DFT results

When AgIn2Te3 [Imm2, orthorhombic] is calculated with r2SCAN+rVV10 (remark: metallic, and in good metals electrons carry most of the heat), the Pugh's ratio B/G is 2.74, the v_l is 2.81 km/s, the speed of sound (transverse waves) is 1.39 km/s, the average sound velocity is 1.56 km/s, the Debye temp. is 144 K and the minimum phonon thermal conductivity is 0.30 W/(m K).